Relaxed structures from a DFT study of Al on Si's site next to Ge on Si's site in SiC (P63mc)

They can include metastable forms and reference structures, such as a clean host or a free molecule. Learned potentials proposed many of the starting structures, and made any amorphous part.

A periodic cell (AlC80GeSi78, net moment 1 μB), relaxed in HSE06:
160
Lattice="-6.1558 10.6622 0 7.6948 -2.6655 -10.0772 -12.3116 -5.3311 0" pbc="T T T"
Si 0.007 -5.328 -10.066
Si 1.545 -2.674 -10.063
Si -4.626 2.666 -10.066
Si -1.532 2.667 -10.061
Si 0 5.333 -10.076
Si -3.081 5.348 -10.046
C -6.157 -5.331 -8.189
C -3.079 -5.335 -8.192
C -7.695 -2.666 -8.19
C -4.616 -2.665 -8.191
C -1.535 -2.665 -8.193
C 1.54 -2.657 -8.174
C 4.617 -2.666 -8.189
C -9.234 -0.001 -8.188
C -6.157 0.002 -8.193
C -3.075 0.003 -8.193
C 0 0.001 -8.188
C 3.076 -0.001 -8.192
C -10.774 2.665 -8.188
C -7.699 2.664 -8.193
C -4.619 2.666 -8.182
C -1.534 2.665 -8.178
C 1.537 2.666 -8.191
C -6.163 5.326 -8.175
C -3.068 5.332 -8.163
C 0.002 5.331 -8.186
Si -4.618 -6.22 -7.559
Si -6.156 -3.553 -7.558
Si -3.073 -3.556 -7.569
Si 0.002 -3.555 -7.557
Si -7.695 -0.89 -7.557
Si -4.615 -0.884 -7.567
Si -1.538 -0.889 -7.561
Si 1.538 -0.886 -7.552
Si 4.613 -0.889 -7.562
Si -9.235 1.776 -7.558
Si -6.158 1.78 -7.563
Si -3.077 1.779 -7.557
Si 0.002 1.776 -7.553
Si 3.075 1.775 -7.562
Si -7.695 4.439 -7.559
Si -4.616 4.445 -7.553
Si 1.54 4.442 -7.556
Si -0.001 7.108 -7.557
Si -1.534 4.443 -7.546
Si -3.077 7.111 -7.548
C -7.703 -6.223 -5.671
C -9.243 -3.56 -5.677
C -6.156 -3.553 -5.665
C -3.067 -3.559 -5.681
C -10.772 -0.89 -5.662
C -7.694 -0.89 -5.664
C -4.613 -0.878 -5.68
C -1.54 -0.889 -5.665
C 1.534 -0.889 -5.66
C -12.312 1.777 -5.661
C -9.235 1.775 -5.663
C -6.156 1.788 -5.677
C -3.077 1.78 -5.663
C -0.002 1.775 -5.661
C -10.775 4.443 -5.663
C -7.691 4.437 -5.668
C -4.614 4.444 -5.659
C -1.534 4.442 -5.654
C -6.154 7.106 -5.662
C -3.078 7.109 -5.656
Si -6.168 -5.333 -5.052
Si -4.61 -2.657 -5.064
Si -6.155 0.007 -5.05
Si -9.228 5.327 -5.055
Si -7.708 -2.674 -5.035
Si -1.537 -2.666 -5.041
Si -12.308 0 -5.036
Si -9.231 -0.004 -5.039
Si -3.077 0.003 -5.041
Si -0.002 -0.001 -5.037
Si 3.071 -0.001 -5.04
Si -10.773 2.666 -5.04
Si -7.696 2.661 -5.042
Si -4.616 2.667 -5.039
Si -1.538 2.666 -5.035
Si 1.538 2.662 -5.039
Si -6.154 5.329 -5.04
Si -3.074 5.332 -5.036
Si -4.617 7.997 -5.037
Si -1.54 7.997 -5.038
C -9.256 -5.348 -3.151
C -10.791 -2.667 -3.15
C -7.767 -2.709 -3.181
C -4.526 -2.631 -3.219
C -3.068 0.015 -3.152
C -6.141 0.102 -3.195
C -7.69 2.667 -3.153
C -4.607 2.682 -3.151
C -12.37 5.303 -3.173
C -9.173 5.3 -3.176
C -6.144 5.329 -3.151
C -7.675 7.996 -3.151
C -12.31 0.001 -3.148
C -9.233 -0.005 -3.149
C -0.005 -0.001 -3.149
C -13.856 2.658 -3.15
C -10.774 2.667 -3.149
C -1.54 2.67 -3.148
C -3.073 5.334 -3.148
C -4.616 7.991 -3.149
Si -10.782 -4.445 -2.521
Si -7.731 -4.445 -2.526
Si -12.316 -1.776 -2.518
Si -9.242 -1.796 -2.525
Al -6.184 -1.781 -2.499
Si -3.059 -1.762 -2.521
Si -13.849 0.887 -2.518
Si -10.771 0.886 -2.518
Si -7.696 0.88 -2.514
Si -4.611 0.9 -2.519
Si -1.536 0.896 -2.517
Si -15.395 3.547 -2.519
Si -12.325 3.545 -2.519
Si -9.233 3.542 -2.514
Si -6.151 3.553 -2.517
Si -3.072 3.56 -2.516
Ge -10.784 6.224 -2.512
Si -7.677 6.22 -2.518
Si -4.61 6.218 -2.517
Si -6.148 8.886 -2.516
C -10.775 -4.444 -0.626
C -12.312 -1.776 -0.624
C -9.234 -1.78 -0.626
C -13.85 0.889 -0.624
C -10.771 0.889 -0.625
C -7.692 0.886 -0.624
C -4.616 0.889 -0.625
C -1.538 0.89 -0.623
C -15.391 3.553 -0.625
C -12.312 3.556 -0.625
C -9.233 3.556 -0.624
C -6.155 3.554 -0.625
C -3.077 3.555 -0.623
C -13.854 6.22 -0.626
C -10.774 6.224 -0.557
C -7.695 6.221 -0.624
C -4.616 6.219 -0.623
C -9.232 8.885 -0.624
C -6.154 8.885 -0.622
C -6.155 -1.778 -0.537
Si -10.771 -2.667 -0.004
Si -12.311 0 -0.002
Si -9.23 -0.004 -0.004
Si -3.077 0.001 -0.001
Si 0 0 0
Si -13.852 2.666 -0.002
Si -10.772 2.667 -0.002
Si -7.691 2.664 0.001
Si -4.616 2.664 -0.001
Si -1.538 2.666 0.001
Si -15.391 5.332 -0.004
Si -6.155 5.331 0
Si -3.077 5.331 0.001
Si -4.617 7.996 0.001

A periodic cell (AlC80GeSi78, charge -1), relaxed in HSE06:
160
Lattice="-6.1558 10.6622 0 7.6948 -2.6655 -10.0772 -12.3116 -5.3311 0" pbc="T T T"
Si 0.012 -5.325 -10.072
Si 1.54 -2.678 -10.07
Si -4.623 2.669 -10.071
Si -1.536 2.666 -10.065
Si -3.088 5.345 -10.054
C -6.157 -5.33 -8.19
C -3.079 -5.334 -8.194
C -7.695 -2.665 -8.19
C -4.616 -2.664 -8.191
C -1.536 -2.665 -8.195
C 1.54 -2.655 -8.175
C 4.616 -2.666 -8.191
C -9.233 -0.001 -8.189
C -6.157 0.002 -8.192
C -3.077 0.003 -8.193
C 0 0.002 -8.189
C 3.075 0 -8.194
C -10.774 2.666 -8.19
C -7.698 2.664 -8.195
C -4.62 2.666 -8.184
C -1.534 2.665 -8.178
C 1.537 2.666 -8.192
C -6.163 5.326 -8.178
C -3.068 5.332 -8.164
C 0.001 5.331 -8.188
Si -4.617 -6.218 -7.559
Si -6.155 -3.552 -7.554
Si -3.073 -3.556 -7.565
Si 0.002 -3.555 -7.558
Si -7.693 -0.888 -7.553
Si -4.617 -0.884 -7.559
Si -1.539 -0.889 -7.56
Si 1.537 -0.887 -7.554
Si 4.613 -0.889 -7.563
Si -9.234 1.777 -7.558
Si -6.158 1.781 -7.56
Si -3.079 1.779 -7.556
Si 0.001 1.775 -7.554
Si 3.075 1.775 -7.562
Si -7.694 4.44 -7.559
Si -4.616 4.446 -7.554
Si 1.54 4.442 -7.558
Si -3.079 7.111 -7.552
Si -0.001 7.109 -7.559
Si -1.536 4.443 -7.548
C -7.703 -6.222 -5.672
C -9.242 -3.559 -5.678
C -6.155 -3.552 -5.664
C -3.069 -3.559 -5.68
C -10.772 -0.889 -5.663
C -7.693 -0.889 -5.663
C -4.617 -0.88 -5.674
C -1.541 -0.889 -5.665
C 1.534 -0.888 -5.66
C -12.311 1.778 -5.663
C -9.234 1.777 -5.664
C -6.156 1.787 -5.678
C -3.078 1.78 -5.663
C -0.002 1.776 -5.661
C -10.773 4.444 -5.664
C -7.69 4.438 -5.67
C -4.613 4.445 -5.66
C -1.534 4.443 -5.655
C -6.154 7.108 -5.663
C -3.077 7.11 -5.658
Si -9.223 5.328 -5.05
Si -6.166 -5.331 -5.048
Si -7.705 -2.672 -5.029
Si -4.605 -2.658 -5.043
Si -1.539 -2.668 -5.04
Si -12.308 0.001 -5.036
Si -9.229 -0.002 -5.036
Si -6.155 0.014 -5.03
Si -3.082 0.001 -5.038
Si -0.004 -0.001 -5.037
Si 3.071 0 -5.04
Si -10.771 2.668 -5.039
Si -7.692 2.665 -5.039
Si -4.619 2.668 -5.039
Si -1.54 2.666 -5.036
Si 1.538 2.663 -5.038
Si -6.154 5.33 -5.042
Si -3.075 5.332 -5.038
Si -4.618 7.997 -5.038
Si -1.54 7.998 -5.039
C -9.255 -5.348 -3.152
C -10.791 -2.665 -3.15
C -7.769 -2.709 -3.178
C -4.545 -2.637 -3.204
C -3.075 0.011 -3.151
C -6.156 0.091 -3.182
C -13.854 2.659 -3.15
C -7.697 2.67 -3.151
C -4.607 2.681 -3.15
C -12.368 5.302 -3.173
C -9.175 5.294 -3.174
C -6.143 5.33 -3.152
C -12.309 0.002 -3.148
C -9.232 -0.001 -3.15
C -0.007 -0.001 -3.149
C -10.772 2.668 -3.149
C -1.542 2.669 -3.148
C -3.071 5.334 -3.149
C -7.678 7.997 -3.15
C -4.615 7.991 -3.149
Si -10.781 -4.444 -2.524
Si -7.724 -4.439 -2.531
Si -12.316 -1.776 -2.52
Si -9.234 -1.791 -2.529
Al -6.162 -1.762 -2.518
Si -3.072 -1.774 -2.531
Si -13.848 0.888 -2.52
Si -10.766 0.888 -2.521
Si -7.679 0.894 -2.53
Si -4.629 0.897 -2.53
Si -1.544 0.891 -2.52
Si -15.394 3.549 -2.522
Si -12.32 3.549 -2.523
Si -9.222 3.548 -2.524
Si -6.154 3.553 -2.524
Si -3.078 3.559 -2.52
Ge -10.765 6.231 -2.527
Si -7.679 6.218 -2.525
Si -4.612 6.218 -2.521
Si -6.152 8.883 -2.52
C -10.775 -4.443 -0.628
C -12.313 -1.776 -0.625
C -9.233 -1.779 -0.627
C -13.85 0.889 -0.625
C -10.771 0.89 -0.625
C -7.691 0.89 -0.627
C -4.619 0.889 -0.627
C -1.54 0.89 -0.624
C -15.391 3.553 -0.626
C -12.312 3.556 -0.626
C -9.232 3.557 -0.626
C -6.156 3.555 -0.627
C -3.078 3.556 -0.624
C -13.853 6.22 -0.627
C -10.771 6.223 -0.558
C -7.695 6.22 -0.627
C -4.616 6.219 -0.625
C -9.234 8.884 -0.626
C -6.155 8.885 -0.624
C -6.154 -1.777 -0.534
Si -10.769 -2.665 -0.006
Si -12.31 0.001 -0.002
Si -9.228 -0.002 -0.009
Si -3.083 -0.002 -0.008
Si -0.001 0.001 -0.003
Si -13.851 2.667 -0.002
Si -10.771 2.668 -0.005
Si -7.694 2.662 -0.004
Si -4.619 2.661 -0.005
Si -1.539 2.666 -0.002
Si -15.389 5.333 -0.006
Si -6.157 5.331 -0.003
Si -3.077 5.331 0
Si -7.699 7.998 -0.003
Si -4.617 7.997 -0.001
